crystal & space group & theory & magnetic moment [μB/atom] \\
\hline
LaCaN3 & Cm, monoclinic & DFT-r2SCAN & 0.00 \\